Computed values

| Crystal | Space group | Functional | Result |
|---|---|---|---|
| mayenite electride (Ca₆Al₇O₁₆) | - | r²SCAN | DOS at E_F 0.075 per eV per atom |
| Pb₂SrRb₃F₉ | P3̄m1, no. 164 | r²SCAN | calculated min. direct gap 4.19 eV; calculated E_g^SOC 3.67 eV |
| SnBiSbO₆ | P312, no. 149 | r²SCAN | principal component of the electric field gradient at the bismuth site -6.63 ×10²¹ V/m²; EFG asymmetry parameter η at the Bi site 0.00; absolute value of the nuclear quadrupole coupling constant of bismuth 67.7 MHz; highest NQR transition frequency for Bi 11.3 MHz; principal component of the electric field gradient at the tin site 6.71 ×10²¹ V/m²; EFG asymmetry parameter η at the Sn site 0.00 |
| CaNiPdAl5 | Imm2 | r²SCAN | reflectance trough wavelength 570 nm; dip reflectance 52 % |